[r2SCAN] Zr4Cu2S (C2/m, no. 12): elastic stiffness constant C46 = 4.8 GPa
[r²SCAN+rVV10] Hg2CdSe2S (Cmc2_1, no. 36): elastic stiffness constant C11 = 74.7 GPa, elastic stiffness constant C12 = 50.2 GPa, elastic stiffness constant C13 = 41.5 GPa, elastic stiffness constant C22 = 74.4 GPa, elastic stiffness constant C23 = 41.9 GPa, elastic stiffness constant C33 = 86.6 GPa
[r2SCAN] orthorhombic MgGeN2 (Pna21): elastic stiffness constant C11 = 285 GPa, elastic stiffness constant C12 = 128 GPa, elastic stiffness constant C13 = 77.6 GPa, elastic stiffness constant C22 = 277 GPa, elastic stiffness constant C23 = 100 GPa, elastic stiffness constant C33 = 290 GPa
[r²SCAN+U] Sc2CrSbO8 (Cmmm, no. 65): elastic stiffness constant C11 = 457 GPa, elastic stiffness constant C12 = 32.0 GPa, elastic stiffness constant C13 = 156 GPa, elastic stiffness constant C22 = 364 GPa, elastic stiffness constant C23 = 111 GPa, elastic stiffness constant C33 = 403 GPa
[r²SCAN+rVV10] La4GeBiTe2 (P2/m, no. 10): elastic stiffness constant C11 = 96.2 GPa, elastic stiffness constant C12 = 29.5 GPa, elastic stiffness constant C13 = 43.5 GPa, elastic stiffness constant C22 = 101 GPa, elastic stiffness constant C23 = 44.5 GPa, elastic stiffness constant C33 = 86.2 GPa
[r²SCAN+U] MgNi4CoO8 (P-1, no. 2): elastic stiffness constant C24 = -10.5 GPa, elastic stiffness constant C25 = 0.7 GPa, elastic stiffness constant C26 = -0.9 GPa, elastic stiffness constant C34 = -17.4 GPa, elastic stiffness constant C35 = -2.0 GPa, elastic stiffness constant C36 = 0.6 GPa
[r2SCAN] Zr4CS5 (C2/m, no. 12): elastic stiffness constant C46 = -9.4 GPa
[r2SCAN] Pt2Ge3 (Pnma, no. 62): elastic stiffness constant C44 = 51.9 GPa, elastic stiffness constant C55 = 93.8 GPa, elastic stiffness constant C66 = 91.0 GPa
[r2SCAN] Ca3Pt8Au (R3m, no. 160): elastic stiffness constant C11 = 255 GPa, elastic stiffness constant C12 = 115 GPa, elastic stiffness constant C13 = 100 GPa, elastic stiffness constant C33 = 267 GPa, elastic stiffness constant C44 = 56.4 GPa, elastic stiffness constant C14 = -12.2 GPa
[r2SCAN] SrZn2GaSi (Imm2, no. 44): elastic stiffness constant C44 = 51.5 GPa, elastic stiffness constant C55 = 59.0 GPa, elastic stiffness constant C66 = 44.6 GPa
[r²SCAN+rVV10] C2H3KS3 (P2_1/c, no. 14): elastic stiffness constant C11 = 23.1 GPa, elastic stiffness constant C12 = 6.6 GPa, elastic stiffness constant C13 = 5.0 GPa, elastic stiffness constant C22 = 23.4 GPa, elastic stiffness constant C23 = 8.1 GPa, elastic stiffness constant C33 = 22.8 GPa
[r2SCAN] NiAgIn (Cmcm, no. 63): elastic stiffness constant C44 = 31.2 GPa, elastic stiffness constant C55 = 58.8 GPa, elastic stiffness constant C66 = 32.0 GPa
[r2SCAN] Y2Zn3Al (Cm, no. 8): elastic stiffness constant C44 = 59.3 GPa, elastic stiffness constant C55 = 36.9 GPa, elastic stiffness constant C66 = 62.2 GPa, elastic stiffness constant C15 = -3.6 GPa, elastic stiffness constant C25 = 3.7 GPa, elastic stiffness constant C35 = -3.7 GPa
[r²SCAN+rVV10] C4H12AlN (P2_1/c, no. 14): elastic stiffness constant C44 = 1.8 GPa, elastic stiffness constant C55 = 5.6 GPa, elastic stiffness constant C66 = 5.8 GPa, elastic stiffness constant C15 = 2.0 GPa, elastic stiffness constant C25 = -0.9 GPa, elastic stiffness constant C35 = 2.9 GPa
[r2SCAN] terbium tetraboride (P4/mbm, no. 127): elastic stiffness constant C11 = 466 GPa, elastic stiffness constant C12 = 75.7 GPa, elastic stiffness constant C13 = 34.6 GPa, elastic stiffness constant C33 = 458 GPa, elastic stiffness constant C44 = 118 GPa, elastic stiffness constant C66 = 142 GPa
[r2SCAN] Al5O3N3 (Pmm2, no. 25): elastic stiffness constant C11 = 358 GPa, elastic stiffness constant C12 = 16.9 GPa, elastic stiffness constant C13 = 112 GPa, elastic stiffness constant C22 = 267 GPa, elastic stiffness constant C23 = 76.2 GPa, elastic stiffness constant C33 = 188 GPa